{"formula": "tetragonal Ir2HfIn", "sg": "I4/mmm", "xc": "r²SCAN", "optical reflectivity R at 450 nm [%]": 50, "optical reflectivity R at 550 nm [%]": 46, "optical reflectivity R at 633 nm [%]": 55, "optical reflectivity R at 650 nm [%]": 57}
{"formula": "tetragonal Ca2RhPd3Sn4", "sg": "P-4m2", "xc": "r²SCAN", "optical reflectivity R at 450 nm [%]": 48, "optical reflectivity R at 550 nm [%]": 61, "optical reflectivity R at 633 nm [%]": 69, "optical reflectivity R at 650 nm [%]": 69}
{"formula": "MoZn2", "sg": "Fd-3m", "xc": "r²SCAN", "optical reflectivity R at 450 nm [%]": 60, "optical reflectivity R at 550 nm [%]": 58, "optical reflectivity R at 633 nm [%]": 54, "optical reflectivity R at 650 nm [%]": 55}
{"formula": "tetragonal Pd4Au3Sb", "sg": "I4/mmm", "xc": "r²SCAN", "optical reflectivity R at 450 nm [%]": 54, "optical reflectivity R at 550 nm [%]": 59, "optical reflectivity R at 633 nm [%]": 59, "optical reflectivity R at 650 nm [%]": 60}
{"formula": "Pd4InAl3", "sg": "R3", "xc": "r²SCAN", "optical reflectivity R at 450 nm [%]": 51, "optical reflectivity R at 550 nm [%]": 47, "optical reflectivity R at 633 nm [%]": 56, "optical reflectivity R at 650 nm [%]": 56}
{"formula": "tetragonal LiHfAl6", "sg": "P4/mmm", "xc": "r²SCAN", "optical reflectivity R at 450 nm [%]": 69, "optical reflectivity R at 550 nm [%]": 64, "optical reflectivity R at 633 nm [%]": 59, "optical reflectivity R at 650 nm [%]": 59}
{"formula": "tetragonal Mg4Zn", "sg": "I4/m", "xc": "r²SCAN", "optical reflectivity R at 450 nm [%]": 90, "optical reflectivity R at 550 nm [%]": 90, "optical reflectivity R at 633 nm [%]": 90, "optical reflectivity R at 650 nm [%]": 90}
{"formula": "cubic ScZrZn4", "sg": "F-43m", "xc": "r²SCAN", "optical reflectivity R at 450 nm [%]": 42, "optical reflectivity R at 550 nm [%]": 56, "optical reflectivity R at 633 nm [%]": 63, "optical reflectivity R at 650 nm [%]": 64}
{"formula": "tetragonal Sr2IrPt3Sb4", "sg": "P-4m2", "xc": "r²SCAN", "optical reflectivity R at 450 nm [%]": 36, "optical reflectivity R at 550 nm [%]": 47, "optical reflectivity R at 633 nm [%]": 51, "optical reflectivity R at 650 nm [%]": 53}
{"formula": "CaLa3O4Se3", "sg": "Amm2", "xc": "r²SCAN", "optical reflectivity R at 450 nm [%]": 26, "optical reflectivity R at 550 nm [%]": 37, "optical reflectivity R at 633 nm [%]": 39, "optical reflectivity R at 650 nm [%]": 38}
{"formula": "tetragonal Mg4SnSb", "sg": "P4/mmm", "xc": "r²SCAN", "optical reflectivity R at 450 nm [%]": 51, "optical reflectivity R at 550 nm [%]": 41, "optical reflectivity R at 633 nm [%]": 30, "optical reflectivity R at 650 nm [%]": 27}
{"formula": "Sr4PtZn3", "sg": "Pmm2", "xc": "r²SCAN", "optical reflectivity R at 450 nm [%]": 48, "optical reflectivity R at 550 nm [%]": 60, "optical reflectivity R at 633 nm [%]": 62, "optical reflectivity R at 650 nm [%]": 62}
{"formula": "orthorhombic SrPd6Cu6", "sg": "Immm", "xc": "r²SCAN", "optical reflectivity R at 450 nm [%]": 51, "optical reflectivity R at 550 nm [%]": 54, "optical reflectivity R at 633 nm [%]": 59, "optical reflectivity R at 650 nm [%]": 59}
{"formula": "tetragonal ScFe3Rh4", "sg": "P4/mmm", "xc": "r²SCAN", "optical reflectivity R at 450 nm [%]": 58, "optical reflectivity R at 550 nm [%]": 60, "optical reflectivity R at 633 nm [%]": 60, "optical reflectivity R at 650 nm [%]": 60}
{"formula": "orthorhombic Zr3RhPt2Zn2Al", "sg": "Amm2", "xc": "r²SCAN", "optical reflectivity R at 450 nm [%]": 49, "optical reflectivity R at 550 nm [%]": 57, "optical reflectivity R at 633 nm [%]": 53, "optical reflectivity R at 650 nm [%]": 52}
{"formula": "SrCaIrAl", "sg": "R3m", "xc": "r2SCAN+rVV10", "optical reflectivity R at 450 nm [%]": 51, "optical reflectivity R at 550 nm [%]": 42, "optical reflectivity R at 633 nm [%]": 40, "optical reflectivity R at 650 nm [%]": 39}